## α-tin(II) sulfide, H at an interstitial site
r2SCAN+rVV10, against HSE06's band edges results
donor ionization energy ΔE_D from the conduction band edge: 0.27 eV
acceptor level above the VBM: 0.90 eV
distance of the deepest charge transition level from the closer band edge: 0.27 eV
formation energy of H_i⁺ at the VBM: 0.90 eV

## ordered Hg0.25Cd0.75Te [P-43m]
r2SCAN+rVV10 results
mass per unit volume: 6.28 g cm⁻³
decomposition energy (negative if stable): 4 meV/atom
cohesive energy E_c: 2.27 eV per atom

## ScZr11N16 [Pm]
r2SCAN meta-GGA results
G: 114 GPa
Young's modulus of elasticity: 290 GPa

## Cd3Sn [Pm-3m], (111) surface
r2SCAN meta-GGA results
vacuum work function: 3.96 eV

## ordered Ca2Ge0.5Si0.5 [Pmc21]
the study of doping limits (r2SCAN+rVV10, against HSE06's band edges) results
p-type doping limit above the VBM: -0.42 eV
n-type doping limit below the conduction band minimum: -0.67 eV

## manganese mononitride (MnN) [Cm], (010) surface
RPBE results
DFT (RPBE) adsorption energy for H*: -0.56 eV
DFT-RPBE OH adsorption energy: 0.21 eV
DFT-RPBE adsorption energy of atomic hydrogen minus that of OH: -0.77 eV

## TlCaPb2SnV3O12 [P-1], (001) surface
r2SCAN meta-GGA results
valence band maximum below the vacuum level: 6.23 eV

## Sc2Pt [Pnma], (101) surface
r2SCAN meta-GGA results
surface energy σ: 1.48 J m⁻²